With DFT-PBEsol, we obtain for Sr2Al3Ge (Pmm2) a volume per atom of 26.1 A^3/atom. With MS0, we obtain for gamma′-Ni3Al (Pm-3m) (-0.8% biaxial strain in the (001) plane) a volume per atom of 10.7 A^3/atom.